Formula	System	Functional	Remark	Solute segregation energy, referenced to a substitutional site in bulk Mo (negative values favour segregation) [eV]
Ru solute atom in the [001]-tilt Σ5 (310) symmetric grain boundary of bcc Mo	substituting on the most open Mo site, one solute atom per 0.78 nm²	r2SCAN	this method missed its lab check	-0.51